With r²SCAN+rVV10, we obtain for NiCp2 adsorbed on bare TiN(100) (0.86 intact molecules per nm²) (remark: partly dissociated, with a bond stretched by over 18%; at best metastable, as a reacted form is lower in r2SCAN+rVV10) a shortest C(adsorbate)-Ti(surface) bond length of 2.52 Å, a shortest Ni(adsorbate)-Ti(surface) bond length of 2.48 Å, a shortest Ni(adsorbate)-N(surface) bond length of 1.84 Å, a largest Ni-C bond length change upon adsorption of 2.020 Å, a largest Δr(C–C) upon adsorption of -0.030 Å and a largest C-H bond length change upon adsorption of 0.021 Å.